Computed values

Within PBEsol, a neutral germanium vacancy (V_Ge) in La3AgAl3Ge2 (space group P31m) (27-atom host supercell) is found to have an electronic DOS in a window of about ±0.4 eV centered on the Fermi energy of 0.516 states/eV per atom.
The (10-10) surface of LaScNiP2 (space group P63mc) (3.5 Å film) was studied in HSE06 (remark: doubtful: it includes the strain energy of another functional's geometry), where its surface energy σ equals 1.56 J/m^2.
The (11-20) face of V2CS (space group R-3m) (4.6 Å slab) was studied in PBEsol, where its work function equals 4.26 eV.
Within optPBE-vdW, the (100) surface of HfNb2VC4 (space group I4/mmm) (11.1 Å film) is found to have a computed E_gap of 0.00 eV.